Simulation summary

| Crystal | Symmetry | Theory | Heat of formation [eV/atom] |
|---|---|---|---|
| CsAuBr4 | P21/c | r2SCAN+rVV10 | -0.88 |
| Ca2BN5 | R-3m, No. 166 | GGA-PBE | -0.72 |
| AgHgSBr | Pmc21 | r²SCAN | -0.38 |
| KFeF4 | Cmcm, No. 63 | r²SCAN | -2.83 |
| Li2Mg5Ni3O10 | C2/m, No. 12 | r²SCAN | -2.20 |
| Bi(N3)3 | P-1 | r2SCAN+rVV10 | 0.53 |
| TiTaVB6 | P-6m2, No. 187 | r²SCAN | -0.86 |
| La2InI2 | P-3m1, No. 164 | r2SCAN+rVV10 | -1.19 |